First-principles data

InAl$_5$N$_6$ in R3, no. 146, neutral Al vacancy (site 1 of 3), pure-element reservoirs, 24-atom supercell by PBEsol -> formation enthalpy 9.19 eV
W$_2$MoSi$_6$ in C222, no. 21, neutral antisite Mo on the W sublattice, pure-element reservoirs, 36-atom supercell by MACE-MPA-0 (machine-learned potential) -> formation enthalpy -0.55 eV
ordered TiGe$_{0.25}$Si$_{1.75}$ in C2, no. 5, neutral O in an interstitial position, pure-element reservoirs, 24-atom supercell by r²SCAN -> formation enthalpy -1.02 eV
Bi$_2$Te$_3$ (bismuth(III) telluride) in R$\bar{3}$m, no. 166, neutral Bi vacancy, 35-site supercell, μ_Te at the Te-rich limit by r2SCAN+D4 (remark: doubtful: it includes the strain energy of another functional's geometry) -> formation enthalpy 1.82 eV